{"compound": "Zr2AlC MAX phase", "space_group": "P63/mmc", "system": "dilute B solute", "method": "r2SCAN", "solution energy of B on the C site [eV]": -0.46, "enthalpy of solution of B substituting for C at the solubility limit [eV]": 0.96, "change in supercell volume on replacing one carbon atom with boron [Å3]": 5.0}
{"compound": "Ti3AlC2", "space_group": "P63/mmc", "system": "dilute B solute", "method": "r2SCAN", "solution energy of B on the C site [eV]": -0.47, "enthalpy of solution of B substituting for C at the solubility limit [eV]": 1.08, "change in supercell volume on replacing one carbon atom with boron [Å3]": 3.6}